- KMnPuS3 in Cmcm: r2SCAN+rVV10 3p orbital population per K atom (occupied states) 6.0, potassium 3p band centre (filled states only, valence band top at zero) -14.29 eV, 3d orbital population per Mn atom (occupied states) 5.3, manganese 3d band centre (filled states only, valence band top at zero) -3.39 eV, 6d orbital population per Pu atom (occupied states) 2.1, 5f orbital population per Pu atom (occupied states) 5.3